Computed values

Formula & System & Theory & Minimum tellurium-to-fluorine bond distance [Å] & Longest bonded Te–F distance [Å] & Te–O distance (terminal oxo) [Å] & Shortest distance from Te to a coordinated hydroxide oxygen [Å] & max. tellurium–hydroxide bond length r(Te–OH) [Å] \\
\hline
[TeOF$_{3}$(OH)$_{2}$]− in water & octahedral, singlet & B3LYP-D4/C-PCM with no outer waters & 1.959 & 1.978 & 1.831 & 1.963 & 1.968 \\